[PBE] TiNbCo4Al2 [P-4m2], +0.5% biaxial strain in the (001) plane: computed band gap = 0.00 eV
[PBE0@PBE] orthorhombic Ge₂AsF [Pmn2₁]: computed band gap = 1.70 eV
[HSE06@PBE] NaCl (table salt), +3% uniaxial deformation along [111], cell otherwise fixed: computed band gap = 6.33 eV; vs measured: unstrained NaCl (Fm-3m): band gap = 8.72 eV (from Wannier series limit, n=1 and 2 lines, optical exciton series)
[TPSS] Ti2Si3C5 [R3m], +1.6% uniaxial strain along [1-100]: computed band gap = 0.95 eV